{"compound": "SiH4/β-Si3N4(10-10) adsorption system, bare surface", "system": "0.76 intact molecules per nm²", "method": "ωB97M-V//r²SCAN+rVV10", "remark": "not checked against measurements; at best metastable, as a reacted form is lower in r2SCAN+rVV10", "binding energy to the surface (negative if bound) [eV]": -0.64}
{"compound": "ZrCl4/α-cristobalite SiO2(101) with 4.9 Si–CH3 nm⁻²", "system": "0.61 intact molecules per nm²", "method": "RPBE-D3//r²SCAN+rVV10", "remark": "not checked against measurements", "binding energy to the surface (negative if bound) [eV]": -0.37}
{"compound": "AlCl3 adsorbed on germanium (100)-(2×1) with one OH and one H on every dimer, the OH groups lined up on the same side of the row", "system": "0.78 intact molecules per nm²", "method": "ωB97M-V//r²SCAN+rVV10", "remark": "not checked against measurements; counts from the monomer, though the vapour can be largely dimers", "binding energy to the surface (negative if bound) [eV]": -2.42}
{"compound": "(CH3)3CNH2 adsorbed on Mo(110)", "method": "optB88-vdW//rev-vdW-DF2", "remark": "the same calculation in rev-vdW-DF2 missed its lab check", "ΔE_ads (negative for stable adsorption) [eV]": -1.40, "ΔEf (vs. CH4(g), NH3(g), H2(g)) [eV]": 1.20}
{"compound": "CHF3 adsorbed on monolayer MoS2 (freestanding)", "system": "0.72 intact molecules per nm²", "method": "RPBE-D3//r²SCAN+rVV10", "remark": "not checked against measurements", "binding energy to the surface (negative if bound) [eV]": -0.16}
{"compound": "benzene adsorbed on amorphous HfO2 with 6.7 OH per nm²", "system": "0.84 intact molecules per nm²", "method": "ωB97M-V//r²SCAN+rVV10", "remark": "not checked against measurements; one small patch, and a learned potential made the glass", "binding energy to the surface (negative if bound) [eV]": -0.77}
{"compound": "SiMe3(NHSiMe3) adsorbed on bare anatase TiO2(101)", "system": "0.52 intact molecules per nm²", "method": "RPBE-D3//r²SCAN+rVV10", "remark": "not checked against measurements", "binding energy to the surface (negative if bound) [eV]": -1.09}
{"compound": "cyclo[CH(SiCl3)CHCHCHCH] adsorbed on Si-terminated NiSi2(111)", "method": "optB88-vdW//rev-vdW-DF2", "remark": "the same calculation in rev-vdW-DF2 missed its lab check", "ΔE_ads (negative for stable adsorption) [eV]": -1.57, "reaction energy of formation from gaseous HCl, SiH4, CH4 and H2 [eV]": 1.74}
{"compound": "HBr adsorbed on the hydroxylated (0001) surface of α-Al2O3, with 15.3 bridging OH groups per nm²", "system": "0.73 intact molecules per nm²", "method": "ωB97M-V//r²SCAN+rVV10", "remark": "not checked against measurements; at best metastable, as a reacted form is lower in r2SCAN+rVV10", "binding energy to the surface (negative if bound) [eV]": -0.29}
{"compound": "EtSH adsorbed on Si(110), with one H on each top Si atom", "system": "0.80 intact molecules per nm²", "method": "r²SCAN+rVV10 in VASP", "remark": "not checked against measurements", "binding energy to the surface (negative if bound) [eV]": -0.29}
{"compound": "HF adsorbed on Al-terminated θ-CuAl2(001)", "method": "r²SCAN+rVV10//rev-vdW-DF2", "remark": "the same calculation in rev-vdW-DF2 missed its lab check; some starts fell apart, so it may be short-lived", "ΔE_ads (negative for stable adsorption) [eV]": -0.25}
{"compound": "Hdmap adsorbed on Cu(111)", "system": "Hdmap: 1-dimethylamino-2-propanol", "method": "optB88-vdW//rev-vdW-DF2", "remark": "the same calculation in rev-vdW-DF2 missed its lab check", "ΔE_ads (negative for stable adsorption) [eV]": -0.94, "reaction energy of formation from gaseous CH4, H2O, NH3 and H2 [eV]": 3.55}
{"compound": "HF* on F-precovered Ru(0001), 9.8 F nm⁻²", "system": "1.02 nm² surface supercell", "method": "optB88-vdW//rev-vdW-DF2", "remark": "the same calculation in rev-vdW-DF2 missed its lab check on clean surfaces; an adsorbed state may be short-lived", "ΔE_ads (negative for stable adsorption) [eV]": -0.76}
{"compound": "Ir(EtCp)(CO)2 adsorbed on Ir(111)", "method": "r²SCAN+rVV10//rev-vdW-DF2", "remark": "the same calculation in rev-vdW-DF2 missed its lab check", "ΔE_ads (negative for stable adsorption) [eV]": -4.21, "formation energy taking Ir(s), CH4(g), H2O(g) and H2(g) as the reference states [eV]": 8.65}
{"compound": "TiCl4 adsorbed on zinc-blende ZnS(110), with one H2S for each top Zn, a third of them split into SH and H", "system": "0.82 intact molecules per nm²", "method": "r²SCAN+rVV10", "remark": "not checked against measurements", "binding energy to the surface (negative if bound) [eV]": -0.64}
{"compound": "Hf(NMe2)4 adsorbed on Si0.5Ge0.5(100)-(2×1), with one H on each dimer atom", "system": "coverage 0.82 per nm², intact", "method": "ωB97M-V//r²SCAN+rVV10", "remark": "not checked against measurements; one random arrangement of the alloy", "binding energy to the surface (negative if bound) [eV]": -0.81}
{"compound": "SiMe2Cl2 adsorbed on hydroxylated monoclinic ZrO2(-111), with 4.5 bridging OH per nm²", "system": "0.75 intact molecules per nm²", "method": "RPBE-D3//r²SCAN+rVV10", "remark": "not checked against measurements; partly dissociated, with a bond stretched by over 18%; at best metastable, as a reacted form is lower in r2SCAN+rVV10; a bond of the surface opens", "binding energy to the surface (negative if bound) [eV]": -0.48}
{"compound": "Al(N(CH3)2)2(CH3) adsorbed on Al-terminated Al3Ta(110)", "method": "optB88-vdW//rev-vdW-DF2", "remark": "the same calculation in rev-vdW-DF2 missed its lab check", "ΔE_ads (negative for stable adsorption) [eV]": -2.90, "formation energy taking Al(s), CH4(g), NH3(g) and H2(g) as the reference states [eV]": 0.72}
{"compound": "adsorbed SiCl4 on fluorinated bixbyite-phase Y2O3(111) with an F density of 9.3 nm⁻²", "system": "0.52 intact molecules per nm²", "method": "RPBE-D3//r²SCAN+rVV10", "remark": "not checked against measurements; partly dissociated, with a bond stretched by over 18%; one of several forms of this termination", "binding energy to the surface (negative if bound) [eV]": -1.06}
{"compound": "PH3 on clean Cu2O(111)", "system": "0.81 intact molecules per nm²", "method": "HSE06-D3//r²SCAN+rVV10", "remark": "not checked against measurements; distant slab atoms move, so it may depend on the cell's size; the surface is metastable, as it has a lower form", "binding energy to the surface (negative if bound) [eV]": -1.74}
{"compound": "CH3CHNCH3 on Si-terminated RhSi(011) in the MnP structure, indexed with b < a < c", "method": "RPBE//rev-vdW-DF2", "remark": "the same calculation in rev-vdW-DF2 missed its lab check", "ΔE_ads (negative for stable adsorption) [eV]": -0.63, "ΔEf (vs. CH4(g), NH3(g), H2(g)) [eV]": 3.17}
{"compound": "CHF3 adsorbed on amorphous InGaZnO4 with 6.9 OH per nm²", "system": "coverage 0.86 per nm², intact", "method": "ωB97M-V//r²SCAN+rVV10", "remark": "not checked against measurements; one small patch, and a learned potential made the glass; the surface is metastable, as it has a lower form", "binding energy to the surface (negative if bound) [eV]": -0.50}
{"compound": "cyclo[CH2CH2CH2CH2CH2CH2](ads) on TiN(100), N/Ti-terminated", "method": "r²SCAN+rVV10//rev-vdW-DF2", "remark": "the same calculation in rev-vdW-DF2 missed its lab check", "ΔE_ads (negative for stable adsorption) [eV]": -0.57, "formation energy referenced to gas-phase CH4 and H2 [eV]": 3.78}